First-principles data

| compound | symmetry | case | functional | remark | result |
|---|---|---|---|---|---|
| Mn3Se2 | P4mm | strained +2.25% in shear between [100] and [001] | WC | doubtful | energy relative to the unstrained cell 0.664 meV/atom; shear stress 0.583 GPa |
| TlAlPt4P3I3 | P3m1 | uniaxial [0001] strain of -4.5% | DFT-PBE | doubtful: it relaxed to a cell whose proportions differ from the given one's by over 8% | energy relative to the unstrained cell 1.707 meV/atom; uniaxial stress, positive in tension -0.733 GPa |
| ordered MgGe0.5Si0.5N2 | Pc | strained +1.5% in shear between [100] and [010] | MACE-MPA-0 (machine-learned potential) | - | energy relative to the unstrained cell 0.625 meV/atom; shear stress 1.159 GPa |
| HFeSe2 | Pnnm | biaxially strained by +2.4% in the (001) plane | PET-OMat-S (machine-learned potential) | - | energy relative to the unstrained cell 10.06 meV/atom; mean in-plane stress, positive in tension 4.273 GPa |
| ordered Hg0.2Zn0.8S0.6Se0.4 | Cm | biaxially strained by +2% in the (0001) plane | Stillinger-Weber (force field) | - | energy relative to the unstrained cell 6.300 meV/atom; mean in-plane stress, positive in tension 2.340 GPa |
| NiIrPt2Si4 | Pm | under uniaxial strain of +3% in the [001] direction, other dimensions fixed | PET-MAD-S 1.6 (machine-learned potential) | - | energy relative to the unstrained cell 10.07 meV/atom; uniaxial stress, positive in tension 7.374 GPa |
| Mo4SSe3Te4 | P3m1 | -1.6% biaxial strain in the (0001) plane | PBE+D3(BJ) | - | energy relative to the unstrained cell 7.447 meV/atom; mean in-plane stress, positive in tension -3.362 GPa |
| ordered In0.5Ga0.5Sb | P3m1 | uniaxial [1-100] strain of +3% | PET-OMAD-S (machine-learned potential) | - | energy relative to the unstrained cell 4.827 meV/atom; uniaxial stress, positive in tension 1.634 GPa |
| HfSnO4 | Cmmm | -1% uniaxial strain along [001] | DFT-PBE | - | energy relative to the unstrained cell 1.393 meV/atom; uniaxial stress, positive in tension -3.403 GPa |
| ZnMg2O3 | P-3m1 | biaxially strained by +1.5% in the (0001) plane | PET-OMat-S (machine-learned potential) | - | energy relative to the unstrained cell 4.615 meV/atom; mean in-plane stress, positive in tension 4.928 GPa |
| zinc-blende Si0.5Ge0.5 | F-43m | uniaxial [111] strain of -1% | GFN1-xTB (tight binding) | - | energy relative to the unstrained cell 0.855 meV/atom; uniaxial stress, positive in tension -1.230 GPa |
| lanthanum lutetium oxide | P3m1 | biaxially strained by +1.2% in the (0001) plane | MACE-MPA-0 (machine-learned potential) | - | energy relative to the unstrained cell 3.079 meV/atom; mean in-plane stress, positive in tension 2.748 GPa |